Simulation summary

At the PET-OMat-S (machine-learned potential) level, SiO2 (P6222) shows an energy relative to the P3221 structure of 6.05 meV/atom. At the PBE+D3(BJ) level, trigonal tin oxide (SnO$_2$) (P3$_1$21) (remark: doubtful: it includes the strain energy of another functional's geometry) shows an energy relative to the P3221 structure of -0.13 meV/atom. According to SevenNet-0 (machine-learned potential), monoclinic Te (C2/m) has an energy relative to the P3221 structure of 0.00 meV/atom. According to WC, α-PbO2-type GeO$_2$ has an energy relative to the P3221 structure of -100.6 meV/atom.